formula & case & theory & remark & result \\
\hline
α-cristobalite SiO2(101) with 4.9 single silanols per nm² & C atom (in a molecule with no bond to the surface; bonded to 3 H and C; one of 2 alike) of intact adsorbed iPrOH, coverage 0.61 per nm² & r2SCAN ΔSCF on r2SCAN+rVV10 geometries & not checked against measurements & core-level C 1s binding-energy shift (relative to C bonded to 3 H and C in gaseous iPrOH) 0.15 eV; initial-state part of the C 1s shift (relative to C bonded to 3 H and C in gaseous iPrOH) 0.80 eV; final-state (screening) part of the C 1s shift (relative to C bonded to 3 H and C in gaseous iPrOH) -0.65 eV \\
Ru(0001)-(2×2) with 0.25 ML of O in hcp sites & C atom (in C6H5S; bonded to H and 2 C, and to Ru of the surface; C-C 1.41 to 1.44 Å, C-surface Ru 2.36 Å) of reacted PhSH (split into C6H5S (on O and Ru) and H (on Ru)), coverage 0.99 per nm² & RPBE ΔSCF on r2SCAN+rVV10 geometries & not checked against measurements; other products may be lower & core-level C 1s binding-energy shift (relative to C bonded to H and 2 C in gaseous PhSH, 1.39 and 1.40 Å from its heavy neighbours, after adding the adsorbate-free surface's work function) -0.78 eV \\
Mo(110) (clean surface) & C atom (in C2H6N; bonded to 3 H and N; one of 2 alike) of the adsorbed product of the step SiMe3* → SiMe2* + Me* (earlier: SiMe3(NMe2) dissociates at its bond to NMe2), coverage 0.89 per nm² & r2SCAN ΔSCF on r2SCAN+rVV10 geometries & not checked against measurements; the product may have lower forms & core-level C 1s binding-energy shift (relative to C bonded to 3 H and N in gaseous SiMe3(NMe2), after adding the adsorbate-free surface's work function) -1.11 eV; initial-state part of the C 1s shift (relative to C bonded to 3 H and N in gaseous SiMe3(NMe2), after adding the adsorbate-free surface's work function) 1.60 eV; final-state (screening) part of the C 1s shift (relative to C bonded to 3 H and N in gaseous SiMe3(NMe2), after adding the adsorbate-free surface's work function) -2.71 eV \\
pristine α-Al₂O₃(0001) & C atom (bonded to 3 H and Si; C-Si 1.86 Å) of intact adsorbed SiMe3(OMe), coverage 0.73 per nm² & r2SCAN ΔSCF on r2SCAN+rVV10 geometries & not checked against measurements; at best metastable, as a reacted form is lower & core-level C 1s binding-energy shift (relative to C bonded to 3 H and Si in gaseous SiMe3(OMe)) 0.36 eV; initial-state part of the C 1s shift (relative to C bonded to 3 H and Si in gaseous SiMe3(OMe)) 1.01 eV; final-state (screening) part of the C 1s shift (relative to C bonded to 3 H and Si in gaseous SiMe3(OMe)) -0.65 eV \\
hydroxylated monoclinic HfO₂ (1̄11) facet with 2.3 terminal OH and 2.3 μ-OH groups per nm² & C atom (bonded to H, O and 2 C) of intact adsorbed iPrOH, coverage 0.76 per nm² & HSE06 ΔSCF on r2SCAN+rVV10 geometries & not checked against measurements & core-level C 1s binding-energy shift (relative to C bonded to H, O and 2 C in gaseous iPrOH) -0.55 eV \\
Cl/Si(100)-(2×1) (1 ML, one Cl per dimer atom) & C atom (in CH3; bonded to 3 H, and to Si of the surface) of reacted GaMe3 (split into C2H6ClGa (with Cl from the slab, with no bond to the surface) and CH3 (on Si)), coverage 0.85 per nm² & HSE06 ΔSCF on r2SCAN+rVV10 geometries & not checked against measurements; other products may be lower & core-level C 1s binding-energy shift (relative to C bonded to 3 H and Ga in gaseous GaMe3) -0.21 eV \\